Simulation summary

| Formula | Functional | Preferred charge state when the Fermi level lies at the middle of the band gap [e] |
|---|---|---|
| NO on P's site in free-standing monolayer phosphorene | rev-vdW-DF2 | 0.00 |
| Te on Se's site beside a vacancy of Se across the layer in free-standing monolayer 2H-WSe2 | r²SCAN+rVV10 | 0.00 |